Simulation summary

formula & space group & system & method & net spin moment [Bohr magnetons per atom] \\
\hline
TiSiCSn & Pmm2 & - & DFT-PBEsol & 0.28 \\
hexagonal gadolinium sesquioxide & P-3m1 & [0001] axis strained uniaxially by +1.6% & DFT-r2SCAN & 2.80 \\
Ba2CuTeO6 & I4/mmm & biaxially strained by +2% in the (110) plane & DFT-PBEsol & 0.09 \\
LaFe3Si2 & P6/mmm & - & DFT-PBE & 0.00 \\